crystal; symmetry; case; theory; remark; result
amorphous In-Ga-Zn-O (In:Ga:Zn = 5:1:6); -; "In atom (bonded to 5 O; 2.55 Å from the defect) at interstitial H (charge +1; as a hydroxyl; nearest metals Zn at 2.4 Å, In at 2.5 Å, In at 2.6 Å, In at 2.7 Å and In at 3.0 Å)"; HSE06 on r²SCAN geometries; "such values missed their lab check, which had only other elements; a learned potential made the glass; the structure isn't a minimum in HSE06"; quadrupole coupling C_Q of ¹¹⁵In -218 MHz
reaction Mo(cyclo[CCHCHCHCHCH])(C6H6)* → Mo(C6H6)* + cyclo[CCHCHCHCHCH]* on Mo/Si-terminated tetragonal MoSi2(110); -; -; rev-vdW-DF2; this method missed its lab check; activation barrier from the adsorbed reactant 0.77 eV
one adsorbed Au atom on a (110)-oriented W substrate compressed by 1.5% along both in-plane directions; -; -; r²SCAN+rVV10; not checked against measurements; hopping diffusion barrier in the easiest direction 0.262 eV
In-Ga-O in the amorphous phase (In:Ga at. ratio 2:1); -; "O atom (bonded to 3 In and 1 Ga; 3.66 Å from the defect) at an O vacancy (charge +2; the missing O was bonded to 2 In and 1 Ga; nearest metals In at 2.2 Å, In at 2.2 Å, Ga at 2.9 Å, In at 3.1 Å and Ga at 3.2 Å)"; r2SCAN; "such values missed their lab check; a learned potential made the glass"; "quadrupole coupling C_Q of ¹⁷O -2.79 MHz; field-gradient asymmetry η 0.71"
ZnO (zinc(II) oxide); -; bismuth-for-zinc substitution, net spin 1 μB at charge +2 and 0 μB at charge +1; HISS; such values missed their lab check; emission width at 0 K (electron capture at charge +2) 0.49 eV
bilayer of GaSe-type GaInS2 (S-Ga-In-S from the bottom) on ZrS2 in AbC BccB stacking; -; sites lettered from the bottom, anions in capitals, strained to a common lattice; HSE06-D3(BJ) on r²SCAN+rVV10 geometries; "not checked against measurements; sensitive to the layer spacing, which this method didn't relax"; energy relative to AbC AbbA stacking 19.79 meV per unit cell
α-quartz germania; -; missing oxygen atom, net spin 1 μB at charge +1 and 0 μB at charge 0, in a metastable form at charge +1; DD-r²SCAN; one charge is never the lowest (negative U); "transition level above valence band (+1/0) 2.34 eV; transition level below conduction band (+1/0) 5.48 eV"
AbbA–CaaC–AccA–CaaC-stacked 4L GaSe; -; sites lettered from the bottom, anions in capitals; rev-vdW-DF2; not checked against measurements; "valence band maximum relative to the vacuum above -5.438 eV; conduction band minimum relative to the vacuum above -4.395 eV"
6-cation-layer rutile (P42/mnm) TiO2(110) slab in vacuum; -; 2×1 cell, bare, doped with 1 Ta for Ti and 1 N for O per 38 Å² cell, dopants in the outermost cation layer; PBEsol on r²SCAN+rVV10 geometries; the same calculation in r2SCAN+rVV10 missed its lab check; segregation energy from the film's middle (negative if favorable) -0.344 eV per Ta
monoclinic hafnia; No. 14; niobium-vacancy pair (Nb_Hf–v_O), charge -2, spin 1/2, on the O site with 4 Hf at a mean 2.20 Å, about C1 symmetry, nucleus: O with 3 Hf at 2.03 to 2.15 Å, 3.5 Å from the atom with the most spin; r²SCAN on HSE06 geometries; -; "quadrupole coupling eQVzz/h of ¹⁷O 0.74 MHz; net spin on the atom (in its Voronoi cell) 0.031 electrons"
the reaction CH3CH(CH3)OH* → CH3C(CH3)OH* + H* on Ir(111) precovered with 7.8 Cl per nm²; -; 1.03 nm² cell; rev-vdW-DF2; "this method missed its lab check on clean surfaces' barriers; the barrier may be too high, as the path starts above the reactants' lowest state; the search may have missed a lower arrangement of the layer; the barrier may be too low, as DFT didn't follow the whole path; any barrier to entering the layer is left out"; energy of the transition state relative to the gas-phase reactant 0.18 eV
amorphous In-Ga-Zn-O (In:Ga:Zn = 2:3:1); -; "O atom (bonded to 2 In and 1 Ga; 3.81 Å from the defect) at an O vacancy holding one H (charge -1; as H on metal; the missing O was bonded to 1 In and 2 Ga; nearest metals Ga at 1.7 Å, In at 1.8 Å, Ga at 2.1 Å, Ga at 3.0 Å and Ga at 3.5 Å)"; r2SCAN; "such values missed their lab check; a learned potential made the glass; the structure isn't a minimum in HSE06; metals trap two of the electrons, and in HSE06 such forms are almost never as stable as charge +1; includes a lasting rearrangement of the glass"; "quadrupole coupling C_Q of ¹⁷O 4.90 MHz; field-gradient asymmetry η 0.27"
cubic BAs; F-43m; Pb on B's site, in the growth that favours it most, with chemical potentials relative to the elements of -0.22 eV for Pb and -0.24 eV for B; r²SCAN with HSE06 band edges; "not converged with the cell's size; not checked against measurements"; "formation energy with Fermi level at valence band top (charge +1) 4.06 eV; formation energy with Fermi level at valence band top (charge 0) 5.80 eV; formation energy with Fermi level in mid gap 4.98 eV"
gas-phase ligand exchange between TiHCl3 and AlH3 to form TiH2Cl2 and AlH2Cl; -; -; r²SCAN-D4//ωB97X-D3(BJ); not checked against measurements; reaction enthalpy at 298 K 41.4 kJ/mol
In-Ga-O in the amorphous phase (In:Ga at. ratio 3:1); -; "O atom (neighbours In at 2.14 Å (which has 4 O), In at 2.21 Å (6 O), In at 2.27 Å (5 O), In at 2.27 Å (6 O); 2.16 Å from the defect) at an O vacancy (charge +2; the missing O was bonded to 3 In and 1 Ga; nearest metals In at 2.1 Å, In at 2.2 Å, In at 2.6 Å, Ga at 2.6 Å and In at 3.6 Å), 1 eV broadening, energy scale calibrated to ZnO's measured peak"; r²SCAN with half a core hole; "such values missed their lab check; a learned potential made the glass"; "onset of the O K-edge absorption (where the cross-section reaches 0.25 Mb) 531.72 eV; centroid of the O K-edge absorption (over 528 to 548 eV) 537.91 eV; peak energy of the O K-edge absorption (1st of 2 peaks) 533.8 eV; peak energy of the O K-edge absorption (2nd of 2 peaks) 536.8 eV"
In-Ga-O in the amorphous phase (In:Ga at. ratio 1:5); -; O atom (bonded to 3 Ga at 1.86 to 1.97 Å), defect-free, quenched sample 8; r²SCAN with semicore states; "such values missed their lab check; a learned potential made the glass"; quadrupole coupling C_Q of ¹⁷O 5.54 MHz
gas-phase ligand exchange between SiHCl3 and BBr3 to form SiHBrCl2 and BBr2Cl; -; -; transition-state theory with Eckart tunneling on ωB97M-V//ωB97X-D3(BJ); not checked against measurements; "log10 of the rate constant in cm³ molecule⁻¹ s⁻¹ (100 °C, high-pressure limit) -32.0; log10 of the rate constant in cm³ molecule⁻¹ s⁻¹ (200 °C, high-pressure limit) -28.4; log10 of the rate constant in cm³ molecule⁻¹ s⁻¹ (300 °C, high-pressure limit) -26.0; log10 of the rate constant in cm³ molecule⁻¹ s⁻¹ (400 °C, high-pressure limit) -24.4"
CH3CHOH on Rh(111) in the presence of preadsorbed acac (1.9 ligands/nm²); -; 1.57 nm² cell, acac: acetylacetonate; rev-vdW-DF2; "this method missed its lab check on clean surfaces; the clean surface's cell may differ in width"; change in adsorption energy from the clean surface (positive if weaker) 0.10 eV
hexagonal Zr (zirconium); No. 194; carbon at an interstitial site, under 1 bar each of CH4 and H2, if no compound forms; r²SCAN+rVV10 on rescaled r²SCAN geometries; "the same calculation in r2SCAN missed its lab check on heats of solution; beyond the dilute limit, so only a formal value"; "log10 of the solubility in C atoms per host atom (100 °C) 20.8; log10 of the solubility in C atoms per host atom (400 °C) 13.9; log10 of the solubility in C atoms per host atom (800 °C) 10.9"
short-circuited W(110)/Pca2_1-Hf0.5Zr0.5O2(001)/W(110) heterostructure; -; 8 cation planes thick, ordered alloy, bcc W strained to fit the film, abrupt single-domain model, polarization counted from cubic fluorite, with Hf in place of all the outermost cations at its top interface, polarized toward the top interface; RPBE on r²SCAN+rVV10 geometries; the same calculation in HSE06 missed its lab check; "electron barrier (interface that the polarization points away from) 1.34 eV; electron barrier (interface that the polarization points toward) 1.76 eV; hole barrier (interface that the polarization points away from) 2.82 eV; hole barrier (interface that the polarization points toward) 2.41 eV"
In-Ga-O in the amorphous phase (In:Ga at. ratio 1:1); -; "In atom (bonded to 6 O; 3.64 Å from the defect) at an O vacancy with one H 3.4 Å away (charge -1; as H on metal; the missing O was bonded to 3 In and 1 Ga; the metals nearest to the vacant site are In at 1.5 Å, In at 2.0 Å, Ga at 2.2 Å, In at 3.3 Å and Ga at 3.6 Å)"; HSE06 on r²SCAN geometries; "such values missed their lab check, which had only other elements; a learned potential made the glass; metals trap two of the electrons, and in HSE06 such forms are almost never as stable as charge +1"; quadrupole coupling C_Q of ¹¹⁵In -76 MHz
formation of SiH3SiH2SiH2* and H* from Si3H8* on the Ni/Si-terminated NiSi(111) slab with CH2CHCH2 preadsorbed at a surface density of 1.7 nm⁻²; -; 1.16 nm² cell; rev-vdW-DF2; "this method missed its lab check on clean surfaces' barriers; the saddle has no imaginary mode on a rigid slab; the saddle is mainly another motion than the bond's breaking; it binds differently on the clean surface"; energy of the transition state less that on the clean surface, both relative to the gas 0.11 eV
diamond cubic Si; Fd-3m; Zn on Si's site next to interstitial Cr, net spin 4 μB at charge 0 and 5 μB at charge -1; r2SCAN; such energies were too low in their lab check; "vertical photoionization energy (electron release from charge -1) 0.18 eV; vertical emission energy if radiative (hole capture at charge -1) 0.60 eV; vertical photoionization energy (hole release from charge 0) 0.73 eV"
trigonal Ta2N (ditantalum nitride); No. 164; free-standing [2-1-10] nanowire (d = 1.08 nm), 21 atoms per repeat, as Ta14N7, 300 K, current along the wire; r2SCAN; "not checked against measurements; magnetic here, unlike the bulk, perhaps spuriously"; "ballistic conductance 3.89 G₀; ballistic conductance per cross-sectional area 0.330 ×10¹⁵ S/m²; ratio to the bulk's ballistic conductance per area 0.469; ratio to the bulk's conductivity (at the same constant relaxation time) 0.284; share of the ballistic conductance in the majority spin channel 43 %"